DFT results

crystal & symmetry & system & method & electron affinity [eV] & observed \\
\hline
SnS2 (stannic sulfide) & I-42d, no. 122 & (110) slab, thickness t = 9.5 Å & HSEsol & 4.63 & SnS2 (P-3m1): electron affinity = 4.16 eV (single crystal, 300 K, slight surface contamination, possible band bending, XPS and IPES) \\
Li3Bi (trilithium bismuthide) & - & (0001)-oriented film, about 8 Å thick, with sodium in place of the outermost lithium & PBEsol+D3(BJ) & 1.81 & - \\
1T-HfSe2 & P-3m1 & sheet, 4 layers & HSE06 & 4.94 & - \\
CdO & F-43m & (110) surface, 7.2 Å film & PBE+D3 & 4.93 & - \\
O3-sodium cobalt oxide & - & (11-20) slab, thickness t = 8.7 Å & r²SCAN & 3.13 & - \\
InGaN2 & Pmc21, no. 26 & (010) slab, thickness t = 17.5 Å & HSE06@PBE & 4.44 & - \\
InAlS3 & R3c & (11-20) surface, 12.7 Å film & HSE06+D3(BJ) & 4.58 & - \\
LuF3 (lutetium(III) fluoride) & P-3m1, no. 164 & (10-10) slab, thickness t = 6.7 Å & PBE & 2.03 & - \\
cubic lanthanum oxide fluoride & F-43m, no. 216 & (110) slab, thickness t = 4.1 Å & PBE & 1.33 & - \\
Si3N4 (trisilicon tetranitride) & - & (0001)-oriented film, about 7 Å thick, with antimony in place of the outermost nitrogen & HSE06@PBE & 3.41 & - \\
ZrTeSe & - & freestanding sheet & PBEsol & 5.05 & - \\
1T-stannic selenide & - & freestanding sheet, number of layers: 2 & LAK & 5.07 & SnSe2 (P-3m1): electron affinity = 5.18 eV (n-type) \\